DFT results

Within PBEsol+D3(BJ), GaInSTe2 in Cc, monoclinic is found to have a calculated direct gap Eg,dir of 1.247 eV.
Na2S2Se2SiZn in Fmm2, orthorhombic was studied in r²SCAN, where its lattice constant a equals 7.539 angstrom, its b lattice parameter equals 7.758 angstrom, its lattice parameter c equals 13.25 angstrom, its D_calc equals 3.099 g/cm3, its average nearest-neighbour interatomic distance equals 2.353 angstrom and its shortest bond length from Si to its first coordination sphere equals 2.147 angstrom.
Within GGA-PBEsol, Li2SiTe4Zn in I-42m, tetragonal is found to have a Hill-averaged shear modulus GH of 11.56 GPa, a Young's modulus (Voigt–Reuss–Hill average) of 30.94 GPa, a C11 of 46.16 GPa, a C12 of 32.26 GPa and a C13 of 22.76 GPa.
CdCl6Rb2Sr in Fm-3m, cubic was studied in r²SCAN, where its calculated direct gap Eg,dir equals 4.936 eV.
Br4Cs2Pb in C2/m, monoclinic (-1% biaxial strain in the (010) plane) was studied in r²SCAN, where its d_max from Pb to its first coordination shell equals 3.073 angstrom and its εzz (z normal to the (010) plane) equals 0.884 %.
Mo2Se8Zr in P-3m1, trigonal was studied in rVV10, where its average volume per atom equals 29.2 Å³ per atom.
Within LDA, CN3TiW3 in P4mm, tetragonal is found to have a D(E) averaged from about 0.2 eV below to about 0.2 eV above EF of 0.446 states/eV per atom.
Within HSE06+D3(BJ), PdGe2TeS4Se in P1 is found to have a calculated direct gap Eg,dir of 1.327 eV.
Ti2AgZnGa2 in P-6m2 (at 12 GPa) was studied in HSE, where its calculated VBM–CBM gap equals 0.00 eV.
Within rVV10, α-O (at 6 GPa) is found to have an average volume per atom of 12.2 Å³ per atom.
Ge4HfNi4Ti2Zr in Pm, monoclinic was studied in vdW-DF-cx, where its calculated VBM–CBM gap equals 0.62 eV.
AlGeNi in F-43m, cubic was studied in rev-vdW-DF2, where its D(E) averaged from about 0.2 eV below to about 0.2 eV above EF equals 0.355 states/eV per atom and its mean Fermi speed equals 8.724 10⁵ m/s.
BaCdSe4Ti in P4/nbm, tetragonal was studied in r²SCAN (remark: doubtful), where its electron band mass equals 1.55 m0.
AlCuTi2 in Pmmm, orthorhombic was studied in r²SCAN, where its average volume per atom equals 15.0 Å³ per atom.
Within GAM, V6WSn in Pm-3 (on the lattice of V6WGe) is found to have a D(E) averaged from about 0.2 eV below to about 0.2 eV above EF of 0.805 states/eV per atom.
Within GW (G0W0@HSE06), AlAsO4 in Cmcm, orthorhombic is found to have a calculated VBM–CBM gap of 6.57 eV.